DFT results

Q: What does PBE0 give for ScHf2TaO8 (space group Immm)?
A: The calculated direct band gap is 6.02 eV, the calculated SOC-corrected band gap is 5.81 eV, the density ρ is 8.06 g/cm^3 and the ΔE vs. competing phases is 36 meV per atom.

Task: estimate the r2SCAN+U result for Mo2O3(PO4)2 (space group Fmm2).
Answer: total magnetic moment per atom 0.00 μB per atom

Task: estimate the DFT (r2SCAN) result for Ba2BiAlO6 (space group Fm-3m).
Answer: density ρ 7.50 g/cm^3, ΔE vs. competing phases 27 meV per atom and atomisation energy per atom 5.15 eV/atom

Q: What does DFT (r2SCAN) give for AlWSiON3 (space group P3m1)?
A: The interlayer slip barrier per unit area is 4.78 meV/Å^2 and the barrier height for layer gliding (at the higher-barrier gap where there are two) is 4.78 meV/Å^2.

Task: estimate the Boltzmann equation in r2SCAN+rVV10 result for KSnSb (space group P63mc) (temperature: 300).
Answer: average lattice thermal conductivity at 300 K from the Boltzmann transport equation with r2SCAN 2.49 W m-1 K-1, 300 K lattice thermal conductivity (LTC) in the lowest-κ direction from r2SCAN Boltzmann transport calculations 1.65 W m-1 K-1, κph anisotropy ratio (max/min, 300 K, r2SCAN-BTE) 1.77, average frequency-normalised phonon linewidth at 300 K (Boltzmann transport, r2SCAN) 2.18 % and proportion of κL due to wave-like phonon tunnelling at 300 K (Boltzmann equation, r2SCAN) 2.83 %

Q: What does r2SCAN+rVV10 give for LiAlGe2As4 (space group I-4)?
A: The average volume per atom is 22.5 Å³/atom.

Task: estimate the r2SCAN+rVV10 result for Cu2HfTe3 (space group C2/m).
Answer: density ρ 7.93 g/cm^3, ΔE vs. competing phases 108 meV per atom and atomisation energy per atom 4.18 eV/atom

Q: What does r2SCAN+D4 give for AgSbTe3 (space group R-3m)?
A: The average volume per atom is 28.4 Å³/atom.

Q: What does DFT (r2SCAN) give for DyCdGa (space group P-62m)?
A: The minimum over directions of the r2SCAN phonon-limited resistivity ρ at 300 K is 23.98 μΩ·cm, the ratio of the largest to the smallest principal resistivity calculated with r2SCAN is 3.27, the phonon-limited resistivity at 77 K from the Ziman formula (r2SCAN) is 8.21 μΩ·cm, the phonon-limited temperature coefficient of resistivity α (r2SCAN, 300 K) is 0.351 % per K, the Drude relaxation time at 300 K (r2SCAN) is 36.2 fs and the r2SCAN plasma frequency is 1.74 eV.

Task: estimate the r2SCAN+rVV10 result for β-brass (CuZn) (space group Pm-3m).
Answer: modulus of rigidity 42 GPa and Young's modulus E 115 GPa
Experimentally, it has a shear modulus of 36.9 GPa (298 K, Hill average of single-crystal elastic constants, ultrasonic). Experimentally, CuZn (bcc) has a Young's modulus of 98.067 GPa (polycrystal).

Q: What does hybrid DFT (HSE06) give for CsSr2I5 (space group P21/c)?
A: The calculated direct band gap is 4.72 eV, the calculated SOC-corrected band gap is 4.42 eV, the density ρ is 4.51 g/cm^3 and the ΔE vs. competing phases is 12 meV per atom.

Q: What does DFT (r2SCAN) give for the (201) surface of CaY3O2N2 (space group C2/m)?
A: The surface formation energy is 1.34 J m⁻².